Simulation summary

formula	symmetry	system	theory	remark	result
Ba3 Fe1 O8 Ru1	R3m	-	LDA	-	density of states within about 0.4 eV of the Fermi level 0.564 states/eV per atom; spin polarisation near the Fermi level 25.61 %; largest spin moment on one atom 2.510 μB
Co3 Fe1 Ni6 Pt4	Pm	-	HSE06	doubtful: the cell isn't fully relaxed	density of states within about 0.4 eV of the Fermi level 0.318 states/eV per atom; spin polarisation near the Fermi level -19.04 %; largest spin moment on one atom 3.453 μB
Ca3Ag2Sn2As4	P-3m1	-	rev-vdW-DF2	-	density of states within about 0.4 eV of the Fermi level 0.166 states/eV per atom
Ag6 Cu1 Ni3 Ru6	Fmm2	[001]–[100] shear strain: +2.25%	PBEsol	-	density of states within about 0.4 eV of the Fermi level 1.040 states/eV per atom; energy relative to the unstrained cell 1.242 meV/atom; shear stress 1.260 GPa